Calculated properties

Compound  Space group  System  Theory  Result
BaZn2P2  P-3m1  -  HSE06  calculated lowest direct band-gap energy E_dir 1.784 eV
V8Ge  I4/mmm  -  HSE06  mean atomic volume 13.2 Å³ per atom
CdSiN2  I-42d  -  PBEsol+D3(BJ)  calculated lowest direct band-gap energy E_dir 2.424 eV
RuGaCl6  R-3  +1.5% biaxial strain in the (0001) plane  r2SCAN  maximum local spin moment 0.759 μB; E_strain 1.915 meV per atom; mean biaxial stress (tension positive) 0.956 GPa
VPd6In  P4/mmm  pressurized to 10 GPa  WC  magnetic moment per atom 0.05 μ_B/atom
KRbU2O6  Fm-3m  +1% [111] uniaxial strain  LDA+U  calculated energy band gap 2.88 eV
CuGaBr4  I-4  -  AM05  C33 16.64 GPa; C44 8.52 GPa; ν (Hill average) 0.186; polycrystalline longitudinal sound velocity 1.860 km s⁻¹; aggregate shear-wave velocity VS 1.155 km s⁻¹; ΘD (elastic) 120.8 K
Mn2Ir2Co2GaSi  P-4m2  +1.5% biaxial strain in the (001) plane  r2SCAN  magnetic moment per atom 1.14 μ_B/atom